Simulation summary

Compound  System  Method  Remark  Result
amorphous phase of InGaZnO4 (270 K/ps quench)  O atom (bonded to 1 In, 1 Ga and 1 Zn at 1.80 to 2.11 Å), defect-free, melt-quenched sample 7  HSE06 on r2SCAN geometries  such values missed their lab check; a learned potential made the glass  C_Q(¹⁷O) 3.87 MHz
alpha-quartz SiO2  Pb-for-Si substitution, total spin moment of 0 μB in the 0 charge state and 1 μB in the -1 charge state  HISS  other motions may carry the capture; such barriers missed their lab check, and real ones can be far lower  nonradiative electron capture barrier in the Marcus approximation, charge state 0 before capture 0.48 eV